formula; space group; case; method; work function φ [eV]
Al₂Ni₂Y; I4/mmm; (100) face, film thickness 6.0 Å; DFT-PBEsol; 3.98